| Formula | Space group | Case | Theory | E$_{vac}$ − E$_{VBM}$ [eV] |
|---|---|---|---|---|
| SrCuSF(100) surface | P4/nmm | film thickness 17.5 Å | HSE06 hybrid DFT | 4.36 |